Simulation summary

We ran PET-MAD-S 1.6+D3(BJ) (machine-learned potential) on ordered Cd₀.₅Zn₀.₅S₀.₅Se₀.₅ (P3m1) and found that its average volume per atom is 24 Å³/atom.